crystal, space group, case, method, remark, result
GeSi6C6Sn, R3m, +2% uniaxial strain along [11-20], r2SCAN, -, DOS within ~0.4 eV of E_F 0.107 states/eV per atom
beta-quartz germanium dioxide, P6222, at 4 GPa, r2SCAN, doubtful, harmonic average of the effective mass of holes over crystal directions 3.477 m_0
GaInP2, Pmn21, +3% shear strain between [001] and [100], PET-OMAD-S+D3(BJ) (machine-learned potential), -, strain energy 1.898 meV per atom; tangential stress 0.903 GPa
Al2B3GaSb6, P3m1, -, AM05, -, V/N 23.2 Å3/atom
PdPtSi2, P21/m, -, PET-OMat-S (machine-learned potential), -, B_0 157 GPa
Na2NbS6Ta, R3, -, PBE, -, calculated min. direct gap 1.037 eV
Al4As6Ga3P, Cm, -, AM05, -, conduction-band effective mass 0.08 m_0
Heusler Fe2SnTi, -, -1% biaxial strain in the (001) plane, PBE, doubtful, DOS within ~0.2 eV of E_F 0.113 states/eV per atom